DFT results

r2SCAN meta-GGA gives MnCoAs<sub>2</sub> (P-3m1, #164) a magnetisation μ<sub>0M</sub> of 0.81 T and a degree of spin polarisation at the Fermi energy of 52 %.

r2SCAN meta-GGA gives Ca6In5Ge (Cmmm) a calculated energy band gap of 0.00 eV.

r2SCAN meta-GGA predicts that B32 NaIn has an unscreened Drude ħω_p of 2.93 eV, a lowest bulk plasmon energy of 10.45 eV, a fraction of incident sunlight absorbed by an opaque specimen of 38 %, a VLT (10 nm film) of 10 % and a mean ε2 over 800–2500 nm (interband only, no Drude term) of 26.

r2SCAN+rVV10 shifted to the HSE06 gap gives BaAu<sub>2</sub>SnS<sub>4</sub> (C222<sub>1</sub>, #20) a calculated absorption edge offset above E<sub>g</sub> of 0.39 eV, a threshold energy for direct absorption of 10 per micrometer of 2.75 eV, a coefficient of direct absorption for 589 nm light of 2.2 per μm and a theoretical maximum power conversion efficiency of a 0.5 μm thick solar cell from direct absorption of 18.3 %.

r2SCAN meta-GGA gives V4Ru3Ir (Pmmm) a mean ε2 over 800–2500 nm (interband only, no Drude term) of 34.

r2SCAN meta-GGA gives SrIr<sub>6</sub>Ge<sub>3</sub>Si (P-6m2, #187) a Drude plasma frequency of 3.44 eV, an rms Fermi velocity ⟨v_F²⟩^(1/2) of 4.91 ×10⁵ m/s, a bulk resistivity × electron mean free path of 21.4 ×10⁻¹⁶ Ω m², a smallest intraband plasma frequency of 3.43 eV, a plasma frequency along the direction where it is highest of 3.44 eV and a ρλ product along the best axis of 21.1 ×10⁻¹⁶ Ω m².

r2SCAN meta-GGA gives Ba<sub>4</sub>LaSn<sub>3</sub>O<sub>12</sub> (Im-3m, #229) a number of electrons in occupied 5s states per Sn atom of 0.6, a DOS-weighted average of E − E<sub>F</sub> over occupied Sn 5s states of -5.88 eV, a number of electrons in occupied 5p states per Sn atom of 0.9, a DOS-weighted average of E − E<sub>F</sub> over occupied Sn 5p states of -3.27 eV, a number of electrons in occupied 2p states per O atom of 5.1 and a DOS-weighted average of E − E<sub>F</sub> over occupied O 2p states of -1.49 eV.

r2SCAN meta-GGA predicts that Y<sub>3</sub>Ga<sub>3</sub>Al (C2/m, #12) has a relative change in magnetic moment per unit volumetric strain, (dM/M)/(dV/V) of 0.05 and a bulk modulus of 76.2 GPa.

r2SCAN meta-GGA predicts that SrZn3In (I4mm) has an ε<sub>2</sub> at 3 eV excluding the intraband (Drude) term of 9.9 and an ε<sub>2</sub> at 5 eV excluding the intraband (Drude) term of 3.9.

r2SCAN+rVV10 predicts that ScTa<sub>2</sub>S<sub>6</sub> (C2/m, #12) has a bulk elastic modulus of 41 GPa.

r2SCAN+rVV10 gives KTlAgCl<sub>6</sub> (C2, #5) an average Bader volume of K of 21.6 Å3, an average Bader volume of Tl of 17.9 Å3, an average Bader volume of Ag of 16.9 Å3 and an average Bader volume of Cl of 32.7 Å3.

r2SCAN meta-GGA gives LaCu<sub>3</sub>Zn<sub>2</sub> (Cmmm, #65) a shortest Cu–Cu distance of 2.54 Å, a minimum Cu–Zn interatomic distance of 2.59 Å and a minimum La–Cu interatomic distance of 3.01 Å.

r2SCAN+U gives Li<sub>2</sub>ZnMn<sub>3</sub>O<sub>8</sub> (P2<sub>1</sub>3, #198) a hole effective density of states (Nv) at room temperature of 1e+21 per cm³, a VB1–VB2 splitting in the spin channel of the VBM of 0.00 eV and an energy offset to the valence-band maximum of the other spin channel of 0.46 eV.

r2SCAN shifted to the HSE06 gap gives calcium indium sulfide (CaIn<sub>2</sub>S<sub>4</sub>) (Imma, #74) a calculated absorption edge offset above E<sub>g</sub> of 0.28 eV, a threshold energy for direct absorption of 10 per micrometer of 3.34 eV, a coefficient of direct absorption for 589 nm light of 3.6 per μm and a theoretical maximum power conversion efficiency of a 0.5 μm thick solar cell from direct absorption of 26.6 %.

r2SCAN meta-GGA gives ordered Sr<sub>0.5</sub>Ca<sub>0.5</sub>NiAs (P-3m1, #164) (remark: metallic, and in good metals electrons carry most of the heat) a Pugh's ductility index (B/G) of 1.92, a longitudinal acoustic velocity of 4.97 km/s, a speed of sound (transverse waves) of 2.75 km/s, an average elastic wave velocity v<sub>m</sub> of 3.07 km/s, a Debye temperature T<sub>D</sub> of 334 K and a minimal lattice thermal conductivity (k<sub>min</sub>) of 0.78 W/m-K.

r2SCAN meta-GGA predicts that MgSn(PO<sub>4</sub>)<sub>2</sub> (C2/m, #12) has an enthalpy of formation of -2.42 eV/atom.

r2SCAN+rVV10 gives C22H28Cd3N2O14P2 (P-1) an energy separation between the two highest valence bands of 0.00 eV.

r2SCAN+rVV10 shifted to the HSE06 gap gives C3H6ClN3 (P21/c) a threshold energy for direct absorption of 1 per micrometer of 5.88 eV, a calculated absorption edge offset above E<sub>g</sub> of 0.10 eV, a threshold energy for direct absorption of 10 per micrometer of 5.91 eV, a coefficient of direct absorption for 589 nm light of 0.00 per μm and a theoretical maximum power conversion efficiency of a 0.5 μm thick solar cell from direct absorption of 0.0 %.

r2SCAN meta-GGA gives CsSn4O8 (I4/m) a ρλ along the worst axis of 78.2 ×10⁻¹⁶ Ω m².

r2SCAN meta-GGA gives the 155Gd Mössbauer parameters of gadolinium mononitride (GdN) (Fm-3m, #225) a Gd IS (vs. SmPd<sub>3</sub> source) of 0.43 mm/s and a gadolinium nuclear quadrupole coupling e²Qq of 0.00 mm/s.

r2SCAN+rVV10 gives La<sub>8</sub>As<sub>3</sub>P<sub>4</sub> (C2/m, #12) a DOS-weighted average of E − E<sub>F</sub> over occupied As 4p states of -2.24 eV, a number of electrons in occupied 3p states per P atom of 3.8 and a DOS-weighted average of E − E<sub>F</sub> over occupied P 3p states of -2.36 eV.

r2SCAN meta-GGA gives YCuO<sub>3</sub> (P6<sub>3</sub>cm, #185) a Drude plasma frequency of 0.52 eV, an rms Fermi velocity ⟨v_F²⟩^(1/2) of 0.96 ×10⁵ m/s, a bulk resistivity × electron mean free path of 192 ×10⁻¹⁶ Ω m², a smallest intraband plasma frequency of 0.22 eV, a plasma frequency along the direction where it is highest of 0.62 eV and a ρλ product along the best axis of 139 ×10⁻¹⁶ Ω m².

r2SCAN meta-GGA gives SrCu<sub>4</sub>P<sub>3</sub> (P4/mmm, #123) a density of states at the Fermi level of 0.28 per eV per atom.

r2SCAN+rVV10 gives FrAgPaSe<sub>3</sub> (Cmcm, #63) a Pa spin moment magnitude (with SOC) of 0.91 μ_B.